Crystal & Case & Method & Remark & Hf 4f7/2 BE shift from the substrate signal [eV] \\
\hline
bare m-HfO$_{2}$(001) surface & surface Hf atom (bonded to 4 O, and to Cl of the adsorbate; 0.8 Å below the adsorbate-free surface's top heavy atom) beside reacted HCl (split into Cl (on Hf) and H (on O)), surface coverage 0.95 nm⁻² & HSE06 ΔSCF on r2SCAN+rVV10 geometries & its lab check passed, but had no case like this; the surface is metastable, as it has a lower form; other products may be lower; less sure for a transition metal in a compound & -0.04 \\